a neutral Li atom interacting with a neutral Ar atom in vacuum (lowest unrestricted SCF solution located) was studied in scalar-relativistic r2SCAN, where its net number of unpaired spins (0.25 Å apart) equals 1, its net number of unpaired spins (0.3 Å apart) equals 1, its net number of unpaired spins (0.35 Å apart) equals 1, its net number of unpaired spins (0.4 Å apart) equals 1, its net number of unpaired spins (0.45 Å apart) equals 1 and its net number of unpaired spins (0.5 Å apart) equals 1.
Within HSE06-D3(BJ)//r2SCAN+rVV10, the ligand transfer F* + GeCl4 → Cl* + GeFCl3, which hands Cl to a top Ga atom (originally bonded to 3 F and 2 O) on fluorinated β-Ga2O3(010), with 11.6 F per nm² (1.37 nm² cell) (remark: not checked against measurements; the surface is metastable, as it has a lower form) is found to have an adsorption energy before reaction (negative if bound) of -0.79 eV and a reaction energy (from the separated reactants to the adsorbed products, before desorption) of -0.58 eV.
a neutral P atom interacting with a neutral Cl atom in vacuum (lowest unrestricted SCF solution located) was studied in scalar-relativistic LDA (remark: unlike r2SCAN's), where its net number of unpaired spins (0.4 Å apart) equals 2, its net number of unpaired spins (0.45 Å apart) equals 2, its net number of unpaired spins (0.5 Å apart) equals 2, its net number of unpaired spins (0.6 Å apart) equals 2 and its net number of unpaired spins (0.7 Å apart) equals 2.
Within transition-state theory on optB88-vdW//r2SCAN+rVV10, the reaction GaCl3 → GaCl2* + Cl* at a full inhibitor layer of aniline (bound by aniline → C6H6N* + ½ H2; 2.6 per nm²), less one molecule per cell, on clean Mo(110) surface (at a gas pressure of 10 Pa, in a 1.54 nm² simulation cell) (remark: not checked against measurements; from a constrained structure, not a true saddle; the top may be a constrained point on the way into the layer; with estimated vibrations) is found to have a log10 of the rate constant of the reaction from the adsorbed state in s⁻¹ (250 °C) of -0.8.
Within PBEsol on r2SCAN+rVV10 geometries, substitutional Al_Hf defect at the (010) 180° domain wall of Pca2_1 Hf0.5Zr0.5O2 (tetragonal mode flipped at the wall with zero polar-layer shift (local Pbca stacking), (001)-layered cations, defect charge -1, located at (0, 0, 0) of the nonpolar prototype cell, areal defect density 1/(53 Å²)) (remark: not checked against measurements; uncorrected for its images' field, which can attract the wall) is found to have a binding energy to the wall (positive if they attract) of 0.001 eV and a size of its energy difference between the two domains of 0.018 eV.
Within r2SCAN with semicore states, an O atom (bonded to 3 In at 2.11 to 2.18 Å) in amorphous In-Zn-O with In:Zn = 5:1 (pristine, quenched model 1) (remark: such values missed their lab check; a learned potential made the glass) is found to have a quadrupole coupling C_Q of ¹⁷O of 4.24 MHz.
Within LDA, layered hexagonal GaN doped with 33.3 cat% Y, held flat (wz (0001) in-plane lattice, ε∥ = -3%, 1 SQS, Ga32Y16N48) (remark: not checked against measurements) is found to have a lattice constant a of 3.266 Å and a lattice constant c of 5.815 Å.
Within r2SCAN+rVV10, the perovskite phase of PbTiO3 ((001) film at +1% biaxial strain, space group Amm2) (remark: not checked against measurements) is found to have a strain energy relative to the stress-free cell of 35.0 meV per formula unit and a mean in-plane stress (positive if tensile) of 1.7 GPa.
Within HSE06-D3(BJ)//r2SCAN+rVV10 with a ωB97M-V cluster correction, the reaction O-H* + SiCl4 → O-SiCl3* + HCl (first ligand exchange) on Si(100)-(2×1) with one Si–OH and one Si–H on every dimer (same-side OH ordering along the row) (simulation cell of area 1.18 nm²) (remark: r2SCAN+rVV10 missed its lab check on barriers) is found to have an activation barrier (from the adsorbed state) of 0.58 eV, a transition-state energy (relative to the separated reactants) of 0.16 eV, a reverse barrier (from the adsorbed products) of 1.02 eV and an overall barrier (largest rise from any state to a later one, desorption included) of 0.58 eV.
Within HSE06-D3//r2SCAN+rVV10, tBuNH2 adsorbed on amorphous SiO2 with 4.1 OH per nm² (coverage 0.69 per nm², reacted: C4H12N (with H from the surface, unbound)) (remark: the same calculation in r2SCAN+rVV10 missed its lab check; one small patch, and a learned potential made the glass; the surface is metastable, as it has a lower form; other products may be lower) is found to have a reactive adsorption energy from the gas (negative if exothermic) of -1.36 eV.
A Ta atom (bonded to 5 N, and to 2 Ir of the surface) of intact adsorbed Ta(NMe2)5 on clean Ir(111) surface (0.98 nm⁻² coverage) was studied in r2SCAN+rVV10 (remark: partly dissociated, with a bond stretched by over 18%), where its shortest bond length Ta-N equals 2.06 Å, its longest bond length Ta-N equals 2.45 Å, its shortest bond length Ta-Ir (to the surface) equals 2.71 Å, its longest bond length Ta-Ir (to the surface) equals 2.86 Å and its height above the adsorbate-free surface's top heavy atom equals 2.5 Å.
an isolated pair of neutral Al and Mn atoms (lowest electronic state found, spin-unrestricted) was studied in scalar-relativistic r2SCAN, where its net number of unpaired spins (1.1 Å apart) equals 2, its net number of unpaired spins (1.2 Å apart) equals 4, its net number of unpaired spins (1.3 Å apart) equals 4, its net number of unpaired spins (1.4 Å apart) equals 4 and its net number of unpaired spins (1.5 Å apart) equals 4.
Within optB88-vdW//rev-vdW-DF2, an adlayer of NH2 on N-terminated ε-TaN(10-11) (1.12 nm² cell) (remark: not checked against measurements; the surface itself rearranges; at best metastable in rev-vdW-DF2; a forced packing, past saturation) is found to have a mean formation energy per adsorbate (12.5 per nm², against NH3(g) and H2(g)) of -0.68 eV.
Within RPBE//rev-vdW-DF2, the reaction Ti(CH3CH(CH3)O)* → Ti(CH3C(CH3)O)* + H* on Si-terminated C49-TiSi2(021) (axes a < c < b) (remark: this method puts whole depositions too far uphill) is found to have a reaction energy (each species adsorbed separately) of 0.60 eV.
Within r2SCAN on HSE06 geometries, a gallium substitutional on titanium in rutile TiO2 (0 charge state, S = 1/2, symmetry close to C1) is found to have a net spin on all the Ga atoms of -0.01 electrons, a net spin on all the O atoms of 1.08 electrons and a net spin on all the Ti atoms of -0.07 electrons.
the gas-phase unimolecular decomposition of the Rh(PF3)4 cation to the Rh(PF3)3 cation and neutral PF3 was studied in ωB97M-V//ωB97X-D3(BJ) (remark: not checked against measurements), where its dissociation energy at 0 K equals 1.71 eV.
Within r2SCAN+rVV10//rev-vdW-DF2, splitting of chemisorbed SiHCl into adsorbed SiCl and a hydrogen adatom on Si-terminated MoSi2(112) with the tetragonal structure (remark: the same calculation in rev-vdW-DF2 missed its lab check; the barrier may be too low, as DFT didn't follow the whole path) is found to have an activation barrier from the adsorbed reactant of 0.69 eV.
The reaction Al-N + NH3 → Al-NH2 + H-N of one molecule with one Al-N bond in AlN (amorphous) (at one 1.86 Å bond picked for a low transition state, with the attacked Al bonded to 4 N, and the leaving N to 4 Al at angles of 86°, 107° and 162° to the bond, with the molecule beside it, before it reacts) was studied in r2SCAN+rVV10 (remark: a learned potential made the glass; other bonds change too), where its Bader charge of the attacked Al equals 2.40 e, its Bader charge of the leaving N equals -2.36 e, its Bader charge of the molecule's N equals -1.55 e and its Bader charge of the transferred H equals 0.50 e.
A free-standing 0.86 nm diameter [100] nanowire of NiSi2 (Fm-3m) (wire stoichiometry Ni8Si16, 24 atoms in the 1D unit cell, temperature 300 K, axial current flow) was studied in RPBE on rescaled r2SCAN geometries (remark: not checked against measurements; run without spin, though it may be magnetic), where its ballistic conductance equals 6.16 G₀, its ballistic conductance per cross-sectional area equals 0.795 ×10¹⁵ S/m², its ratio to the bulk's ballistic conductance per area equals 1.40 and its ratio to the bulk's conductivity (at the same constant relaxation time) equals 0.697.
Within r2SCAN+rVV10, the reaction Ru(EtCp)2 → C14H17Ru* + H* (by C-H scission, on the surface's metal atoms; Ru(EtCp)2 = bis(ethylcyclopentadienyl)ruthenium) at a full inhibitor layer of butyltrihydroxysilane (bound by Si(nBu)(OH)3 → SiC4H11O3* + ½ H2; 5.6 per nm²) on clean TiN(100) (supercell area of 1.78 nm²) (remark: not checked against measurements; a surface atom is drawn up, over an unknown barrier; from a constrained structure, not a true saddle; its electronic state is in doubt) is found to have an activation barrier (from the adsorbed state) of 8.97 eV.
Within r2SCAN, a selenium substitutional on oxygen in sapphire (Al2O3) (total magnetic moment 1 μB for q = +5 and 0 μB for q = +4) (remark: it has rearranged away from the named sites; an unsure charge correction; this method missed its lab check) is found to have a transition level above valence band (+5/+4) of 0.37 eV and a transition level below conduction band (+5/+4) of 6.78 eV.
Within CCSD(T)//PBE0-D3(BJ), the gas-phase reaction Zr(CF3)(OMe)3 → Zr(CF3)(OMe)2 + OMe (remark: not checked against measurements; a species has a lower, rearranged form) is found to have a bond dissociation enthalpy at 298 K of 484.0 kJ/mol.
The etch step (*N)SiF3 + HF(g) + NH3(g) → *NH + NH3(g) + SiF4(g) (HF breaking the last Si-N back bond, with NH3 as the proton's relay; once the site has reacted with 2 HF; the site also has a dative bond) on β-Si3N4(0001) terminated with 6.0 NH2/nm² and 6.0 NH/nm² (cell area 1.50 nm²) was studied in transition-state theory on ωB97M-V//r2SCAN+rVV10 (remark: r2SCAN+rVV10 missed its lab check on barriers; the reference surface relaxed to a lower form), where its log10 of the rate constant of crossing the barrier in s⁻¹ (from the adsorbed state, 25 °C) equals -2.9, its log10 of the rate constant of crossing the barrier in s⁻¹ (from the adsorbed state, 250 °C) equals 3.6 and its log10 of the rate constant of crossing the barrier in s⁻¹ (from the adsorbed state, 600 °C) equals 7.0.
Within PBEsol ΔSCF on r2SCAN geometries, a silicon substitutional on arsenic neighboring a vacancy on the gallium sublattice in cubic GaAs (charge -2, atom: Ga with 1 Si at 2.40 Å and 3 As at 2.45 to 2.50 Å, 2.4 Å from the defect) (remark: such values missed their lab check, which had only other elements; one k-point can split like atoms by about 0.3 eV) is found to have a core-level Ga 2p binding-energy shift (relative to the perfect crystal) of -0.62 eV.